First-principles data

We ran GW (G₀W₀@PBE) on ordered In0.5Al0.5Sb [P3m1, #156] (uniaxial [11-20] strain of -1%) and found that its calculated smallest direct gap is 0.904 eV. We ran HSE06@PBE on Sr2HgB2O6 [R-3m] (-2% biaxial strain in the (0001) plane) and found that its calculated smallest direct gap is 3.152 eV. When SnSO5 [Pnma, #62] (using the TiSO5 cell parameters) is calculated with PBE (remark: doubtful), the calculated smallest direct gap is 1.066 eV. We ran PBE on HCdOCl [P63mc, #186] (uniaxial [11-20] strain of -1.2%) and found that its calculated smallest direct gap is 2.454 eV. We ran PBEsol on ordered GeS0.5Te0.5 [Cm, #8] (under uniaxial strain of +2.4% in the [100] direction, other dimensions fixed) and found that its calculated smallest direct gap is 0.436 eV. We ran HSE06@PBE on SnGe2SiO8 [C2/m] and found that its calculated smallest direct gap is 4.121 eV. When rock-salt TlCl [Fm-3m, #225] is calculated with HSE06@PBE, the calculated smallest direct gap is 2.876 eV. Experimentally, TlCl (Pm-3m) has a smallest direct gap of 3.42 eV. When rhombohedral BiFeO3 [R3c, #161] (pressure: 10 GPa) is calculated with PBE, the calculated smallest direct gap is 0.784 eV. We ran PBEsol on K3B2Nb3O12 [P31m, #157] ((0001) biaxial strain, ε = +2.4%) and found that its calculated smallest direct gap is 1.957 eV. We ran HSE03 on SnC [P3m1, #156] and found that its calculated smallest direct gap is 1.461 eV. When Ga3Al3NAs5 [Pmm2, #25] ((001) biaxial strain, ε = -1.6%) is calculated with HSE06@PBE, the calculated smallest direct gap is 1.108 eV. We ran HSE06@PBE on ordered Mg0.25Cd0.5Zn0.25O [P3m1, #156] ((11-20) biaxial strain, ε = -1%) and found that its calculated smallest direct gap is 1.769 eV.